DFT results

DFT-HSE06 gives sodium gold cobalt oxide (Na2AuCoO4) (#6) (under 2 GPa) a largest spin moment on one atom of 1.779 μB. DFT-PBEsol predicts that barium nickel silver silicide (Ba2NiAg3Si2) (#156) (under 4 GPa) has a density of states within about 0.2 eV of the Fermi level of 0.431 states/eV per atom.